compound & symmetry & method & result \\
\hline
Mg$_6$Sb$_2$PN & No. 225 & r²SCAN & N 2p electron count per atom (filled states) 5.0; occupied N 2p band centre relative to the VBM -3.74 eV \\
Sc$_4$GeS$_2$ & No. 63 & r²SCAN & S 3p electron count per atom (filled states) 4.7; centre of gravity of the occupied S 3p states with respect to the Fermi energy -5.47 eV \\
Cs$_4$Tl$_2$O & No. 166 & r²SCAN & Cs 5p electron count per atom (filled states) 5.9; centre of gravity of the occupied Cs 5p states with respect to the Fermi energy -10.38 eV; Tl 6s electron count per atom (filled states) 1.6; centre of gravity of the occupied Tl 6s states with respect to the Fermi energy -5.81 eV; Tl 6p electron count per atom (filled states) 2.1; centre of gravity of the occupied Tl 6p states with respect to the Fermi energy -1.50 eV \\
CaRhGa3 & I4mm & r²SCAN & Rh 4d electron count per atom (filled states) 8.5; centre of gravity of the occupied Rh 4d states with respect to the Fermi energy -2.49 eV; Ga 4s electron count per atom (filled states) 1.2; centre of gravity of the occupied Ga 4s states with respect to the Fermi energy -6.41 eV; Ga 4p electron count per atom (filled states) 2.2; centre of gravity of the occupied Ga 4p states with respect to the Fermi energy -3.16 eV \\
La$_3$Ni$_2$PtZn$_3$ & No. 189 & r²SCAN & Pt 5d electron count per atom (filled states) 9.2; centre of gravity of the occupied Pt 5d states with respect to the Fermi energy -3.41 eV; Zn 3d electron count per atom (filled states) 10; centre of gravity of the occupied Zn 3d states with respect to the Fermi energy -7.24 eV \\
Sc$_2$InO & No. 63 & r²SCAN & O 2p electron count per atom (filled states) 4.9; centre of gravity of the occupied O 2p states with respect to the Fermi energy -6.53 eV \\
C$_6$H$_6$N$_4$O$_3$Pb & No. 2 & r²SCAN+rVV10 & O 2p electron count per atom (filled states) 4.8; occupied O 2p band centre relative to the VBM -3.64 eV; N 2p electron count per atom (filled states) 3.3; occupied N 2p band centre relative to the VBM -4.26 eV; H 1s electron count per atom (filled states) 0.6; occupied H 1s band centre relative to the VBM -6.42 eV \\
K$_4$Ru$_2$OF$_{10}$ & No. 139 & r²SCAN & F 2p electron count per atom (filled states) 5.6; occupied F 2p band centre relative to the VBM -4.19 eV \\
Ag5Au2Zn4 & C2/m & r²SCAN & Ag 4d electron count per atom (filled states) 9.9; centre of gravity of the occupied Ag 4d states with respect to the Fermi energy -5.15 eV; Au 5d electron count per atom (filled states) 9.8; centre of gravity of the occupied Au 5d states with respect to the Fermi energy -4.84 eV; Zn 3d electron count per atom (filled states) 10; centre of gravity of the occupied Zn 3d states with respect to the Fermi energy -7.79 eV \\
Ba$_2$Cu$_2$S$_3$ & No. 12 & r²SCAN+rVV10 & Ba 5p electron count per atom (filled states) 6.0; occupied Ba 5p band centre relative to the VBM -13.07 eV; Cu 3d electron count per atom (filled states) 9.8; occupied Cu 3d band centre relative to the VBM -2.17 eV; S 3p electron count per atom (filled states) 5.3; occupied S 3p band centre relative to the VBM -3.18 eV \\
CaMgNi$_2$Ge$_2$ & No. 164 & r²SCAN & Ni 3d electron count per atom (filled states) 9.0; centre of gravity of the occupied Ni 3d states with respect to the Fermi energy -2.01 eV; Ge 4s electron count per atom (filled states) 1.6; centre of gravity of the occupied Ge 4s states with respect to the Fermi energy -8.98 eV; Ge 4p electron count per atom (filled states) 3.6; centre of gravity of the occupied Ge 4p states with respect to the Fermi energy -3.14 eV \\
C$_6$H$_8$Cl$_2$N$_4$ & No. 15 & r²SCAN+rVV10 & Cl 3p electron count per atom (filled states) 5.7; occupied Cl 3p band centre relative to the VBM -1.04 eV \\
Hf$_2$Ni$_2$Rh$_4$B & No. 139 & r²SCAN & Hf 5d electron count per atom (filled states) 2.8; centre of gravity of the occupied Hf 5d states with respect to the Fermi energy -3.14 eV; Ni 3d electron count per atom (filled states) 8.8; centre of gravity of the occupied Ni 3d states with respect to the Fermi energy -1.85 eV; Rh 4d electron count per atom (filled states) 8.3; centre of gravity of the occupied Rh 4d states with respect to the Fermi energy -3.01 eV \\
TiCoNiIn & No. 216 & r²SCAN & In 5s electron count per atom (filled states) 1.2; centre of gravity of the occupied In 5s states with respect to the Fermi energy -7.02 eV; In 5p electron count per atom (filled states) 2.8; centre of gravity of the occupied In 5p states with respect to the Fermi energy -3.43 eV \\
C$_{10}$H$_9$N$_3$O$_2$ & No. 2 & r²SCAN+rVV10 & C 2p electron count per atom (filled states) 2.8; occupied C 2p band centre relative to the VBM -4.85 eV; H 1s electron count per atom (filled states) 0.7; occupied H 1s band centre relative to the VBM -5.78 eV; O 2p electron count per atom (filled states) 4.4; occupied O 2p band centre relative to the VBM -3.82 eV \\
Ti3Nb2Mn & P21/m & r²SCAN & Ti 3d electron count per atom (filled states) 2.9; centre of gravity of the occupied Ti 3d states with respect to the Fermi energy -1.38 eV; Nb 4d electron count per atom (filled states) 4.5; centre of gravity of the occupied Nb 4d states with respect to the Fermi energy -1.66 eV; Mn 3d electron count per atom (filled states) 5.7; centre of gravity of the occupied Mn 3d states with respect to the Fermi energy -2.58 eV \\
ScIn$_2$NpO$_8$ & No. 65 & r²SCAN & Np 6d electron count per atom (filled states) 1.7; occupied Np 6d band centre relative to the VBM -3.93 eV; Np 5f electron count per atom (filled states) 3.5; occupied Np 5f band centre relative to the VBM -2.56 eV; O 2p electron count per atom (filled states) 4.7; occupied O 2p band centre relative to the VBM -2.37 eV \\
TlAgRhF6 & P312 & r²SCAN & Rh 4d electron count per atom (filled states) 6.8; occupied Rh 4d band centre relative to the VBM -2.92 eV; F 2p electron count per atom (filled states) 5.6; occupied F 2p band centre relative to the VBM -4.12 eV \\
C$_{10}$H$_4$Br$_2$N$_4$S$_4$ & No. 14 & r²SCAN+rVV10 & C 2p electron count per atom (filled states) 2.6; occupied C 2p band centre relative to the VBM -5.41 eV; H 1s electron count per atom (filled states) 0.7; occupied H 1s band centre relative to the VBM -6.73 eV; N 2p electron count per atom (filled states) 3.4; occupied N 2p band centre relative to the VBM -4.07 eV \\
Mg$_{16}$ZnAl$_{12}$ & No. 8 & r²SCAN & Zn 3d electron count per atom (filled states) 10; centre of gravity of the occupied Zn 3d states with respect to the Fermi energy -7.68 eV; Al 3p electron count per atom (filled states) 3.0; centre of gravity of the occupied Al 3p states with respect to the Fermi energy -3.28 eV \\
PbTaSe$_2$ & No. 187 & r²SCAN & Pb 6s electron count per atom (filled states) 1.9; centre of gravity of the occupied Pb 6s states with respect to the Fermi energy -8.44 eV; Pb 6p electron count per atom (filled states) 1.8; Ta 5d electron count per atom (filled states) 4.0; centre of gravity of the occupied Ta 5d states with respect to the Fermi energy -2.83 eV; Se 4p electron count per atom (filled states) 4.4 \\
C$_{12}$H$_{10}$N$_4$ & No. 14 & r²SCAN+rVV10 & C 2p electron count per atom (filled states) 2.7; occupied C 2p band centre relative to the VBM -4.80 eV; H 1s electron count per atom (filled states) 0.7; occupied H 1s band centre relative to the VBM -5.72 eV; N 2p electron count per atom (filled states) 3.4; occupied N 2p band centre relative to the VBM -3.36 eV \\
Sc$_2$NbRu$_5$B$_2$ & No. 127 & r²SCAN & B 2p electron count per atom (filled states) 2.4; centre of gravity of the occupied B 2p states with respect to the Fermi energy -3.93 eV \\
La$_2$MgCSb & No. 123 & r²SCAN & La 5d electron count per atom (filled states) 2.1; La 4f electron count per atom (filled states) 0.2; centre of gravity of the occupied La 4f states with respect to the Fermi energy -1.77 eV; C 2p electron count per atom (filled states) 3.5; centre of gravity of the occupied C 2p states with respect to the Fermi energy -2.27 eV; Sb 5s electron count per atom (filled states) 1.5 \\
K$_2$NaP & No. 194 & r²SCAN+rVV10 & K 3p electron count per atom (filled states) 6.0; occupied K 3p band centre relative to the VBM -14.64 eV; P 3p electron count per atom (filled states) 4.8; occupied P 3p band centre relative to the VBM -0.49 eV \\
CsHTe & No. 38 & r²SCAN+rVV10 & Te 5p electron count per atom (filled states) 4.8; occupied Te 5p band centre relative to the VBM -1.43 eV \\
CsHoCdTe$_3$ & No. 63 & r²SCAN+rVV10 & Cs 5p electron count per atom (filled states) 6.0; occupied Cs 5p band centre relative to the VBM -8.57 eV; Ho 5d electron count per atom (filled states) 1.9; Cd 4d electron count per atom (filled states) 10; occupied Cd 4d band centre relative to the VBM -8.57 eV; Te 5s electron count per atom (filled states) 1.8 \\
La4IrZn & F-43m & r²SCAN & Zn 3d electron count per atom (filled states) 10; centre of gravity of the occupied Zn 3d states with respect to the Fermi energy -6.90 eV \\
Ba$_2$CuAu$_3$As$_4$ & No. 115 & r²SCAN & As 4s electron count per atom (filled states) 1.8; centre of gravity of the occupied As 4s states with respect to the Fermi energy -10.98 eV; As 4p electron count per atom (filled states) 4.0; centre of gravity of the occupied As 4p states with respect to the Fermi energy -3.29 eV \\
Pt$_6$Ge$_2$Si & No. 189 & r²SCAN & Si 3p electron count per atom (filled states) 2.8; centre of gravity of the occupied Si 3p states with respect to the Fermi energy -5.59 eV \\
SrPd$_2$GaSb & No. 129 & r²SCAN & Pd 4d electron count per atom (filled states) 9.4; centre of gravity of the occupied Pd 4d states with respect to the Fermi energy -3.27 eV; Ga 4s electron count per atom (filled states) 1.3; centre of gravity of the occupied Ga 4s states with respect to the Fermi energy -6.44 eV; Ga 4p electron count per atom (filled states) 2.2; centre of gravity of the occupied Ga 4p states with respect to the Fermi energy -2.72 eV \\
LaSc$_3$Pt$_2$ & No. 26 & r²SCAN & Pt 5d electron count per atom (filled states) 8.9; centre of gravity of the occupied Pt 5d states with respect to the Fermi energy -3.80 eV \\